First-principles data

Na2PdH5 (space group P4/mmm) was studied in r2SCAN, where its magnetization M equals 0.0 μB/atom.